Calculated properties

| compound | space group | functional | remark | energy of mixing from Sb2Ga2SSe5 and Sb2Ga2STe5 in the Cm structure [meV/atom] |
|---|---|---|---|---|
| Ga₂SSb₂SeTe₄ | Cm | PET-MAD-S 1.6 (machine-learned potential) | doubtful: it includes the strain energy of another functional's geometry | 1.284 |